Computed values

Compound & Space group & Method & Formation energy [eV per atom] \\
\hline
TiVZnC & P6_3mc & DFT-r2SCAN & -0.51 \\
WB2 & R-3m & DFT-r2SCAN & -0.35 \\